Computed values

rutile stannic oxide (P4$_2$/mnm), (H$_\text{i}$–Ga$_\text{Sn}$) defect complex, charge +1, spin 1/2, about C1 symmetry, nucleus: Sn with 6 O at 2.06 to 2.08 Å, 4.67 Å from the atom with the most spin
functional: DD-PBE0 on HSE06 geometries
remark: the isotropic part lacks core polarization
a$_{iso}$(¹¹⁹Sn): 13.3 MHz
anisotropic part (A∥ − a)/2 of the ¹¹⁹Sn hyperfine interaction: 0.38 MHz